DFT results

- Al2Si2O7 (C2/m): DFT (r2SCAN) enthalpy of formation -3.08 eV/atom [observed: Al2Si2O7 (metakaolinite): formation enthalpy = -3.1481 eV/atom (298 K)]
- cesium tetrabromogallate (Pnma): DFT (r2SCAN) mean atomic volume 39.0 A^3/atom
- Mn3Mg2O8 (C2/m), temperature: 300: Boltzmann equation in r2SCAN (remark: without scattering by spins) κl,avg at T = 300 K (r²SCAN) 18.1 W/(m·K), minimum principal component of κph(300 K) from the BTE at the r²SCAN level 12.18 W/(m·K), κL anisotropy (max/min) at 300 K from the r²SCAN phonon BTE 1.87
- GeSiO4 (Cmmm): hybrid DFT (HSE06) enthalpy of formation -2.20 eV/atom
- RuReW (Cmcm): DFT (r2SCAN) mean atomic volume 14.8 A^3/atom
- GeAs2S (Pmn21): r2SCAN+rVV10 enthalpy of formation -0.14 eV/atom
- ZnSi3ON4(100) surface (C2/m): DFT (r2SCAN) E_vac − E_VBM 4.64 eV
- Sc3AsSeS (P3m1): r2SCAN+rVV10, for the best-conducting or the mean polarisation (remark: above a zero of ε1 at 1.76 eV that is too damped to count) energy of the lowest-lying plasmon mode for the most conducting or the mean polarization 18.47 eV